Computed values

- Rb2MoCl4Br2 (space group I4/mmm): LDA E_f -1.56 eV/atom
- lanthanum nickel carbide (space group Amm2, No. 38): r2SCAN E_f -0.41 eV/atom
- Rh3PtGa2 (space group P2/m, No. 10): AM05 (remark: doubtful: it includes the strain energy of another functional's geometry) E_f -0.48 eV/atom
- Hf6W3Pd2Au (space group Cmmm, No. 65): PBEsol E_f -0.33 eV/atom
- HfPt2In (space group P4/mmm): PET-MAD-S 1.6 (machine-learned potential) (remark: doubtful: it relaxed to a cell whose proportions differ from the given one's by over 8%) E_f -0.89 eV/atom
- AlGa3SbAs3 (space group Pm, No. 6): PET-OMat-S (machine-learned potential) E_f -0.29 eV/atom
- Ti4Nb4Se3S (space group I4mm): vdW-DF-cx (remark: doubtful: it includes the strain energy of another functional's geometry) E_f -0.84 eV/atom
- Ca2AuGa (space group Fm-3m): PET-OMat-S (machine-learned potential) E_f -0.58 eV/atom